DFT results

We ran DFT (LDA) on polar orthorhombic (Pca21) ZrO2 with Al on 3.12% of the cation sites, Ga on 3.12% of the cation sites and compensating vacancies on 1.56% of the O sites (stress-free, one quasi-random Zr30AlGaO63 cell) (remark: not checked against measurements) and found that its unit-cell parameter a is 5.194 Å, its b lattice parameter is 5.003 Å and its lattice constant c is 5.024 Å.
When the gas-phase reaction [RhCl(cod)]2 → 2 RhCl(cod) (cod: 1,5-cyclooctadiene) is calculated with a collision-limit estimate on ωB97M-V//PBE0-D3(BJ) (remark: not checked against measurements), the log10 of the upper limit to the high-pressure-limit rate constant (s⁻¹) at 200 °C is -5.3, the log10 of the upper limit to the high-pressure-limit rate constant (s⁻¹) at 300 °C is -0.8 and the log10 of the upper limit to the high-pressure-limit rate constant (s⁻¹) at 400 °C is 2.4.